At the r²SCAN level, silicon substituting for aluminum at the Σ9 (221)[1-10] symmetric tilt grain boundary in CsCl-type NiAl (replacing Al at the most open boundary site, coverage of one solute atom per 0.74 nm²) (remark: not checked against measurements) shows an E_seg vs. substitutional solute in bulk NiAl (E_seg < 0: segregation favored) of -0.12 eV.